Computed values

Crystal; Symmetry; Method; Stabilisation energy of the polar phase relative to the non-polar reference [meV/atom]; Energy barrier for polarization reversal [meV/atom]
ice VIII (water); -; rev-vdW-DF2; 0.0; 0.0
MoNbNaO6; R3, No. 146; r2SCAN, an upper bound; 26.8; 26.8
Ti2Pb3O7; Pmmn, No. 59; r2SCAN+rVV10, an upper bound; 0.0; 0.0
strontium metaniobate; R3, No. 146; r2SCAN, an upper bound; 6.2; 6.2
MoO3·H2O; P2_1, No. 4; r2SCAN+D4; 20.4; 20.4
ZnCuLuS3; R3m, No. 160; DFT-r2SCAN; 22.6; 23.8
Ge2P2Se6; Pc; r2SCAN+rVV10, an upper bound; 8.0; 43.8
CsZnCl3; Amm2; r2SCAN+rVV10; 29.8; 37.3
SrAl2O4; P63; r2SCAN, an upper bound; 3.0; 3.0
Sn2ZrF8; C2/m, No. 12; r2SCAN+rVV10, an upper bound; 0.0; 0.0
KOH·H2O; Cm, No. 8; r2SCAN+rVV10, an upper bound; 84.6; 84.6
NaK5O2Cl2; Amm2, No. 38; r2SCAN+rVV10, an upper bound; 8.2; 8.2
MoNaO3F; P2_1/m, No. 11; r2SCAN, an upper bound; 0.0; 0.0
BiAsF6; R3; vdW-DF-cx; 47.7; 47.7
LiBiTe2; Fdd2; r2SCAN+D4; 4.8; 4.8
CaTlBr2Cl; Amm2, No. 38; r2SCAN+rVV10, an upper bound; 17.4; 17.4
Nb2Te6I; P21/c; r2SCAN+rVV10, an upper bound; 0.0; 0.0
BiDyO3; R3c, No. 161; r2SCAN, an upper bound; 148.2; 148.2
CdBiO3; R3, No. 146; vdW-DF3-opt2; 27.0; 37.4
Al3ScC3; P6_3/mmc, No. 194; r2SCAN, an upper bound; 0.0; 0.0
Bi7Ni2Fe3O18; P3; r2SCAN+U, an upper bound; 33.6; 50.1
Sb2AsF9; Ama2, No. 40; r2SCAN, an upper bound; 63.9; 63.9
Ag2TmAsS4; P2, No. 3; r2SCAN+rVV10; 23.9; 23.9
AcCsGeTe4; P2_1, No. 4; r2SCAN+rVV10; 5.9; 5.9